clean Si0.5Ge0.5(100)-p(2×2) with buckled dimers, Cl atom (bonded to Si of the surface) of reacted BCl3 (split into BCl2 (on Ge) and Cl (on Si)), areal coverage of 0.82 per square nanometer / r2SCAN ΔSCF on r2SCAN+rVV10 geometries (remark: not checked against measurements; one random arrangement of the alloy; other products may be lower) / EB(Cl 2p3/2) − EB(Cl 2p3/2, Cl bonded to B in BCl3 gas): -2.99 eV / initial-state component of the Cl 2p3/2 binding energy shift with respect to Cl bound to B in gaseous BCl3: -0.61 eV / screening contribution to the Cl 2p3/2 binding energy shift with respect to Cl bound to B in gaseous BCl3: -2.38 eV
pristine palladium (111) substrate, Cl atom (in Cl3Si; bonded to Si; one of 2 alike) of reacted Si2Cl6 (split into Cl3Si (on Pd), 2 × Cl (on Pd) and ClSi (on Pd)), areal coverage of 0.95 per square nanometer / r2SCAN ΔSCF on r2SCAN+rVV10 geometries (remark: not checked against measurements; other products may be lower) / BE(Cl 2p3/2) + Φ(adsorbate-free surface) − BE(Cl 2p3/2, Cl bonded to Si in Si2Cl6 gas): -2.91 eV / Cl 2p3/2 BE shift, initial-state part (adsorbate-free surface WF added, reference: Cl bonded to Si in gas-phase Si2Cl6): -0.50 eV / Cl 2p3/2 BE shift due to final-state effects, referenced to Cl bound to Si in Si2Cl6 vapor (WF of the adsorbate-free surface added to the BE): -2.41 eV
hydroxylated monoclinic HfO2 (001) facet with 7.6 μ-OH groups per nm², Cl atom (bonded to B, and to Hf of the surface) of intact adsorbed BCl3, areal coverage of 0.95 per square nanometer / PBEsol ΔSCF on r2SCAN+rVV10 geometries (remark: not checked against measurements) / EB(Cl 2p3/2) − EB(Cl 2p3/2, Cl bonded to B in BCl3 gas): -2.48 eV
clean (100) surface of MgO, Cl atom (bonded to Si, and to Mg of the surface; Cl-Si 2.29 Å, Cl-surface Mg 2.49 Å; one of 2 alike) of intact adsorbed SiHCl3, areal coverage of 0.71 per square nanometer / HSE06 ΔSCF on r2SCAN+rVV10 geometries (remark: not checked against measurements; a bond of the surface opens) / EB(Cl 2p3/2) − EB(Cl 2p3/2, Cl bonded to Si in SiHCl3 gas): -3.48 eV
amorphous Ta2O5 with 4.7 OH per nm², Cl atom (in Cl4Ta; bonded to Ta; accepting an H bond from O; one of 4 alike) of the adsorbed product of the step O-H* + TaCl5 → O-TaCl4* + HCl, coverage 0.79 per nm² / HSE06 ΔSCF on r2SCAN+rVV10 geometries (remark: not checked against measurements; one small patch, and a learned potential made the glass; the surface is metastable, as it has a lower form; the product may have lower forms) / EB(Cl 2p3/2) minus mean EB of the 5 Cl bonded to Ta in gaseous TaCl5: -2.28 eV
pristine ruthenium (0001) substrate, Cl atom (bonded to Al, and to Ru of the surface; one of 2 alike) of intact adsorbed AlMeCl2, areal coverage of 0.99 per square nanometer / RPBE ΔSCF on r2SCAN+rVV10 geometries (remark: not checked against measurements; at best metastable, as a reacted form is lower) / core-level Cl 2p3/2 binding-energy shift (relative to Cl bonded to Al in gaseous AlMeCl2, after adding the adsorbate-free surface's work function): -2.28 eV
hydroxylated monoclinic ZrO2 (-111) facet with 4.5 μ-OH groups per nm², Cl atom (bonded to Cl, and to O and Zr of the surface) of intact adsorbed Cl2, areal coverage of 0.75 per square nanometer / HSE06 ΔSCF on r2SCAN+rVV10 geometries (remark: not checked against measurements; at best metastable, as a reacted form is lower; a bond of the surface opens; less sure, as electrons probably drifted into a level that the hole pulls down) / Cl 2p3/2 core-level shift with respect to Cl bound to another Cl in gaseous Cl2: -2.42 eV
amorphous SiO2 with a surface OH density of 4.1 nm⁻², Cl atom (bonded to Ta; Cl-Ta 2.33 Å; one of 4 alike) of intact adsorbed TaCl5, areal coverage of 0.69 per square nanometer / HSE06 ΔSCF on r2SCAN+rVV10 geometries (remark: not checked against measurements; one small patch, and a learned potential made the glass; the surface is metastable, as it has a lower form) / EB(Cl 2p3/2) minus mean EB of the 5 Cl bonded to Ta in gaseous TaCl5: -1.45 eV
pristine copper (111) substrate, Cl atom (bonded to 3 Cu of the surface; one of 3 alike) of reacted BiCl3 (split into Bi (on Cu) and 3 × Cl (on Cu)), areal coverage of 1.14 per square nanometer / PBEsol ΔSCF on r2SCAN+rVV10 geometries (remark: not checked against measurements; other products may be lower) / BE(Cl 2p3/2) + Φ(adsorbate-free surface) − BE(Cl 2p3/2, Cl bonded to Bi in BiCl3 gas): -2.10 eV
bare bixbyite In2O3(111), Cl atom (bonded to O of the surface) of reacted Cl2 (split into Cl (on O) and Cl (on In)), coverage 0.56 per nm² / r2SCAN ΔSCF on r2SCAN+rVV10 geometries (remark: not checked against measurements; other products may be lower; less sure, as electrons probably drifted into a level that the hole pulls down) / Cl 2p3/2 core-level shift with respect to Cl bound to another Cl in gaseous Cl2: -2.48 eV / final-state relaxation contribution to the Cl 2p3/2 chemical shift referenced to Cl bonded to Cl in the free Cl2 molecule: -2.02 eV
clean (110) surface of RuAl, Cl atom (bonded to Ta, and to Ru of the surface; one of 4 alike) of intact adsorbed TaCl5, areal coverage of 1.00 per square nanometer / RPBE ΔSCF on r2SCAN+rVV10 geometries (remark: not checked against measurements; at best metastable, as a reacted form is lower) / ΔEB(Cl 2p3/2) + Φ(adsorbate-free surface), relative to the average over 5 Cl bonded to Ta in gaseous TaCl5: -2.46 eV
fluorinated w-ZnO(10-10), 11.9 F nm⁻², Cl atom (in Cl2HSi; bonded to Si; Cl-Si 2.03 Å) of reacted SiHCl3 (split into Cl2HSi (on O) and Cl (on Zn)), areal coverage of 0.75 per square nanometer / PBEsol ΔSCF on r2SCAN+rVV10 geometries (remark: not checked against measurements; the surface is metastable, as it has a lower form; other products may be lower) / EB(Cl 2p3/2) − EB(Cl 2p3/2, Cl bonded to Si in SiHCl3 gas): -0.07 eV